Simulation summary

- α-quartz SiO₂ [P3₂21], nearest-neighbor S(O)–Naᵢ pair, charge 0, spin 1/2, about C1 symmetry, nucleus: Na with 5 O at 2.17 to 2.59 Å and 1 S at 2.69 Å, part of the defect, 2.85 Å from the atom with the most spin: DFT-HSE06 (remark: the isotropic part lacks core polarization) principal ²³Na hyperfine coupling constant (smallest in magnitude) 3.90 MHz, principal ²³Na hyperfine coupling constant (intermediate in magnitude) 3.96 MHz, largest-magnitude principal value of the ²³Na hyperfine tensor 5.07 MHz